DFT results

Ca2Pd2AsP in Cm by PET-OMat-S (machine-learned potential) -> alloy formation enthalpy from the P-6m2 parent compounds CaPdAs and CaPdP 0.650 meV/atom